Computed values

| formula | symmetry | system | theory | remark | result |
|---|---|---|---|---|---|
| GaN (gallium nitride) | - | platinum at an interstitial site, charge +1, spin 1/2, about C1 symmetry, nucleus: Ga with 4 N at 1.90 to 1.95 Å, 3.63 Å from the atom with the most spin | hybrid DFT (HSE06) | - | ⁶⁹Ga quadrupolar coupling constant C_Q -8.27 MHz; η 0.08; site spin magnetisation (Voronoi-cell integration) 0.002 electrons; PAW-sphere s spin population of the atom -0.001 electrons; atomic p spin population ρ_p (PAW sphere) -0.003 electrons; atomic d spin population ρ_d (PAW sphere) 0.004 electrons |
| aqueous Si-Si cleavage reaction between HF and the Si(SiH3)(OH)2-SiH3 cluster model of silicon | - | with 6 extra explicit water molecules and 1 M etchant, via an associative route | r²SCAN-D4/SMD//B3LYP-D4 | this method missed its lab check; no saddle was found, so a constrained structure stands in for it | relative Gibbs energy of TS2 (Si-Si cleavage, 25 °C, separated reactants = 0) 62.9 kJ mol⁻¹ |
| As vacancy with extra F near the As-terminated GaAs(001)/Al2O3 interface | - | distance from interface 1 0.7 Å, within GaAs, upper (001) face ending in As and adjoining Al2O3 | TASK | one site in one model; a metastable level in HSE06; its depth differs with its charge; the same calculation in HSE06 missed its lab check | thermodynamic charge transition level ε(+2/+1) referenced to the GaAs valence band maximum 0.40 eV |
| an extra W atom in hydrogenated amorphous silicon, with 10% H | - | charge +2, Fermi level at mid-gap, mean over cells' lowest sites | DFT (r2SCAN) | not checked against measurements; a learned potential made the glass; charge or spin leaves the guest in some cells; an electronic state is unsure | solution energy relative to bulk W 1.13 eV; solution energy relative to a free tungsten atom -6.80 eV |
| SiH2CH3 on the Co/Si-terminated (100) surface of CoSi at an initial CH2CHCH2 coverage of 3.4 nm⁻² | - | cell cross-section 1.17 nm^2 | r²SCAN+rVV10//rev-vdW-DF2 | the same calculation in rev-vdW-DF2 missed its lab check on clean surfaces; the layer rearranges into a higher form than its reference, and a lower one may exist; the slab's lower magnetic state isn't used | reaction energy to form it from the gases CH4, SiH4 and H2 -0.47 eV; shift in adsorption energy vs. the clean surface (positive if weaker) 0.78 eV |
| amorphous Ga-Zn oxide (Ga:Zn = 1:1) | - | Zn atom (bonded to 4 O; 3.02 Å from the defect) at an O vacancy (charge 0; the missing O was bonded to 3 Ga; nearest metals Ga at 1.6 Å, Ga at 1.7 Å, Ga at 2.4 Å, Zn at 3.0 Å and Zn at 3.4 Å) | DFT (r2SCAN) | not checked against measurements; a learned potential made the glass; with the core hole its sign may differ | Zn 1s XPS binding energy shift (initial-state approximation) referenced to the mean of all Zn sites in the defect-free film 0.02 eV; initial-state Zn 1s core-level binding energy shift relative to the same atom in the defect-free structure 0.13 eV |
| Mo3Si | Pm-3n | P migration by the interstitial mechanism, under 1 bar of P2, as if the solution stayed dilute and no compound formed | r²SCAN+rVV10 + harmonic transition-state theory on rescaled r²SCAN geometries and vibrations | not checked against measurements | log₁₀[Φ/(atoms m⁻¹ s⁻¹)] at 100 °C -43.6; log₁₀[Φ/(atoms m⁻¹ s⁻¹)] at 400 °C -16.4; log₁₀[Φ/(atoms m⁻¹ s⁻¹)] at 800 °C -3.7 |
| AlI3* dissociation into AlI2* and I* on Al-terminated Al3Ti(110) with 10.0 preadsorbed Cl atoms per nm² | - | cell cross-section 1.4 nm^2 | harmonic transition-state theory on RPBE//rev-vdW-DF2 | the layer has a lower arrangement that the search missed; the surface itself rearranges; may include a further rebuilding of the surface; may be too fast, as any rise to the separated fragments isn't counted | log10 of the unblocked reaction probability per gas-surface encounter at 300 °C (no blocking by the layer) -19.4 |
| the reactant complex of the gas-phase silylation MoF5 + SiH2Cl2 → Mo(SiHCl2)F4 + HF | - | doublet | ωB97X-D3(BJ) | - | r(H–F) for the bond made in the reaction 2.65 Å; Mayer bond index of the H-F bond that the reaction creates 0.00 |
| amorphous multicomponent oxide with In, Ga and Zn cations in a mole ratio of 3:2:1 | - | In atom (bonded to 5 O; to 6 O without the defect; 2.46 Å from the defect) at an O vacancy holding one H (charge +1; as H on metal; the missing O was bonded to 1 In, 1 Ga and 2 Zn; nearest metals Ga at 1.9 Å, Zn at 2.3 Å, In at 2.5 Å, Zn at 2.6 Å and Ga at 3.2 Å) | HSE06 on r²SCAN geometries | such values missed their lab check, which had only other elements; a learned potential made the glass; includes a lasting rearrangement of the glass; the sign means little, as η is near 1 | ¹¹⁵In quadrupolar coupling constant C_Q 154 MHz |
| gas-phase oxidative addition Ru(CH3)Cp(CO) + H2O → RuH(CH3)Cp(OH)(CO) | - | - | transition-state theory with Eckart tunneling on CCSD(T)//ωB97X-D3(BJ) | the same calculation in ωB97M-V missed its lab check on rates; may be far slower at low pressure; its basis overbinds saddles with such heavy atoms, so the barrier is probably too low | decadic logarithm of the reaction rate constant in cm³ per molecule per second at 100 °C in the high-pressure limit -19.2; decadic logarithm of the reaction rate constant in cm³ per molecule per second at 200 °C in the high-pressure limit -18.1; decadic logarithm of the reaction rate constant in cm³ per molecule per second at 300 °C in the high-pressure limit -17.4; decadic logarithm of the reaction rate constant in cm³ per molecule per second at 400 °C in the high-pressure limit -16.8 |
| pristine (100) face of TiN | - | ordered monolayer of the alcohol C10H5F17O (R-OH → RO* + ½ H2, R = 1H,1H,2H,2H-perfluorodecyl), coverage 3.2 molecules nm⁻², 2 per surface cell | optB88-vdW on rev-vdW-DF2 geometries | this kind of calculation missed its lab check; such changes were mostly too negative; noisy by about 0.05 eV | WF shift vs. uncoated substrate 0.86 eV |
| monoclinic ZrO2 | P21/c | N on O's site, on the O site with 3 Zr neighbours at a mean 2.09 Å, net spin 0 μB at charge +3 and 1 μB at charge +2, in a metastable form at charge +3 | hybrid DFT (HSE06) | one charge is never the lowest (negative U); a lower electronic state was found; such barriers missed their lab check, and real ones can be far lower | classical barrier for electron capture at charge state +3 (configuration-coordinate diagram) 1.71 eV; Marcus activation energy for electron capture by the defect in charge state +3 2.01 eV |
| clean (101)-oriented anatase-type TiO2 surface | - | Cl atom (bonded to Hf, and to Ti of the surface; one of 3 alike) of intact adsorbed HfCl4, adsorbate coverage of 0.86 per nm² | r²SCAN ΔSCF on r²SCAN+rVV10 geometries | its lab check passed, but had no case like this | Cl 2p3/2 core-level binding energy (CLBE, from the surface's pre-adsorption vacuum level, aligned to one measured peak) 203.83 eV |
| borophosphosilicate glass (BPSG) with 3 B and 2 P atoms per 14 Si atoms (Si28B6P4O75 cell) | - | reaction P=O + HCl → P(Cl)-OH of one molecule with one P=O bond, one 1.45 Å double bond taken as a low-TS, low-product site, its attacked P bound to 4 O and its double-bond O bound to 1 P | rev-vdW-DF2 on r²SCAN+rVV10 geometries | not checked against measurements; the glass is a bond-switching model | pre-reaction complex (PRC) formation energy from the free gas molecule and the empty glass host -0.49 eV |
| the gas-phase oxidative addition Rh(C2H4)2(acac) + PH3 → RhH(C2H4)2(acac)(PH2) | - | acac: acetylacetonate | transition-state theory with Eckart tunneling on PW6B95-D3(BJ)//ωB97X-D3(BJ) | the same calculation in ωB97M-V missed its lab check on rates; may be far slower at low pressure | decadic logarithm of the reaction rate constant in cm³ per molecule per second at 100 °C in the high-pressure limit -22.7; decadic logarithm of the reaction rate constant in cm³ per molecule per second at 200 °C in the high-pressure limit -20.8; decadic logarithm of the reaction rate constant in cm³ per molecule per second at 300 °C in the high-pressure limit -19.5; decadic logarithm of the reaction rate constant in cm³ per molecule per second at 400 °C in the high-pressure limit -18.6 |
| gas-phase dissociation CrO2(OEt)2 → CrO2(OEt) + OEt | - | - | r²SCAN-D4//ωB97X-D3(BJ) | not checked against measurements; the double hybrid and the other functionals disagree; a structure keeps a stray imaginary mode | bond cleavage energy at 0 K 3.32 eV |
| PtAl2 | Fm-3m | Cl migration by the interstitial mechanism, at rest Cl takes a site of Pt and pushes that atom out | RPBE + harmonic transition-state theory on rescaled r²SCAN geometries and vibrations | not checked against measurements; the lowest interstitial has a host atom off its site, which may take a high barrier to reach; in the undisturbed crystal it would dissolve less, bind to vacancies much more strongly and perhaps move faster; an unconverged hop may be higher; reaching this path from the most stable site may cost more | log10 diffusivity (m²/s, T = 100 °C) -33.1; log10 diffusivity (m²/s, T = 400 °C) -21.5; log10 diffusivity (m²/s, T = 800 °C) -16.1; apparent activation energy of the diffusion coefficient at 400 °C 1.93 eV; log₁₀[D₀/(m² s⁻¹)] at 400 °C -7.1 |
| fluorine in-diffusion at the Ru/Si-terminated CsCl-type RuSi(110) surface | - | the most weakly bound atom of an adsorbed layer of 5.5 F atoms/nm² (4 per cell), with the others left on the surface, from its most stable site on the surface to that 2.15 to 4.3 Å deep | BEEF-vdW + harmonic transition-state theory on rescaled rev-vdW-DF2 geometries and vibrations | not checked against measurements; metastable, as a structure with another adatom moved lies lower; a lower route may have been missed; a lower minimum on the outer side makes the barrier from there higher; the saddle leads to a state with a displaced host atom; the saddle leads to a state with another adatom moved | log10 k (k in s⁻¹) at 200 °C -40.1; log10 k (k in s⁻¹) at 300 °C -31.1; log10 k (k in s⁻¹) at 400 °C -24.7 |
| SiH3 adsorbed on Si-terminated MnP-type RhSi(011) (axes b < a < c) precovered with 12.6 Si per nm² | - | 1.58 nm² cell | optB88-vdW//rev-vdW-DF2 | the same calculation in rev-vdW-DF2 missed its lab check on clean surfaces; the search may have missed a lower arrangement of the layer | formation energy w.r.t. SiH4(g) + H2(g) -0.67 eV |
| gaseous ZrCl3(hmds) | - | name: (bis(trimethylsilyl)amido)trichlorozirconium | ωB97M-V//ωB97X-D3(BJ) | - | Zr 4d weight in the excess-electron MO of the relaxed anion 73 %; Cl 3p weight in the excess-electron MO of the relaxed anion 9 %; Zr 5s weight in the excess-electron MO of the relaxed anion 7 %; fraction of the excess-electron orbital not spanned by the occupied free-atom shells at the anion equilibrium geometry 6 %; excess-electron orbital RMS radius (optimised anion) 1.7 Å |
| Σ21 (111) twist grain boundary in fcc Ag | - | - | LAK + Landauer transport | the same calculation in r2SCAN missed its lab check | Sharvin-corrected specific resistance 0.0831 fΩ m²; mean electron reflection probability 6.73 %; conductance per area from the Landauer formula 0.8095 ×10¹⁵ S/m² |
| amorphous Ga-Zn oxide (Ga:Zn = 1:2) | - | Ga atom (bonded to 4 O at 1.82 to 1.89 Å), defect-free, quenched sample 6 | r²SCAN with semicore states | such values missed their lab check; a learned potential made the glass | gallium-71 quadrupolar coupling C_Q -12.1 MHz |
| clean Si(100)-p(2×2) with buckled dimers | - | one impact of a neutral 25 eV Cl atom, normal incidence, impact line 1.79 Å from a top Si atom and 0.84 Å from another Si atom 1.4 Å below the top, slab at 0 K | r²SCAN+rVV10 on r²SCAN geometries | not checked against measurements; not converged with the k-mesh; one trajectory, not a mean; too near zero to tell its sign | lasting ΔE: relaxed slab with Cl and whatever it lost, at rest, minus pristine slab and free Cl -0.52 eV |